transition-state theory on rev-vdW-DF2//r2SCAN+rVV10 run on H/Si(001)-(2×1), reaction SnCl4(g) + H* → SnCl3* + HCl(g) (exchange with a surface group; the two bonds swap partners) at a surface Si atom, 2.36 nm² surface cell (remark: not checked against measurements; a higher saddle may lie on the way; other bonds change too) finished: log10 of the rate constant of crossing the barrier in s⁻¹ (from the adsorbed state, 800 °C) = 8.9, log10 of the rate constant of crossing the barrier in s⁻¹ (from the adsorbed state, 1000 °C) = 9.6
transition-state theory on r2SCAN+rVV10 run on otherwise bare Si(001)-(2×1), reaction SiH2* → SiH* + H* (decomposition of an adsorbed fragment; the group's H moves to a surface Si atom that is two bonds from its site) bridging the two atoms of one dimer (Ge and Ge), 2.36 nm² surface cell (remark: this method missed its lab check on barriers; the path was followed in a higher electronic state) finished: log10 of the rate constant of crossing the barrier in s⁻¹ (400 °C) = 5.5, log10 of the rate constant of crossing the barrier in s⁻¹ (600 °C) = 7.2, log10 of the rate constant of crossing the barrier in s⁻¹ (800 °C) = 8.3, log10 of the rate constant of crossing the barrier in s⁻¹ (1000 °C) = 9.0
transition-state theory on ωB97M-V//r2SCAN+rVV10 run on α-cristobalite SiO2(101) surface with a single-silanol density of 4.9 nm⁻², reaction O-H* + TaCl5 → O-TaCl4* + HCl (first ligand exchange), 1.63 nm² surface cell (remark: r2SCAN+rVV10 missed its lab check on barriers; the products lie above the transition state) finished: log10 of the rate constant of crossing the barrier in s⁻¹ (from the adsorbed state, 100 °C) = 6.5, log10 of the rate constant of crossing the barrier in s⁻¹ (from the adsorbed state, 200 °C) = 7.8, log10 of the rate constant of crossing the barrier in s⁻¹ (from the adsorbed state, 300 °C) = 8.6, log10 of the rate constant of crossing the barrier in s⁻¹ (from the adsorbed state, 400 °C) = 9.1
transition-state theory on rev-vdW-DF2//r2SCAN+rVV10 run on β-Si3N4(0001) surface with 6.0 NH2/nm² and 6.0 NH/nm², reaction N-SiCl3* + N2H4 → N-SiCl2(NHNH2)* + HCl (co-reactant's ligand exchange; following N-H* + SiCl4 → N-SiCl3* + HCl; the grafted Si is bonded to one NH of the surface), 1.50 nm² surface cell (remark: r2SCAN+rVV10 missed its lab check on barriers; the products lie above the transition state) finished: log10 of the rate constant of crossing the barrier in s⁻¹ (from the adsorbed state, 300 °C) = 7.7, log10 of the rate constant of crossing the barrier in s⁻¹ (from the adsorbed state, 400 °C) = 8.5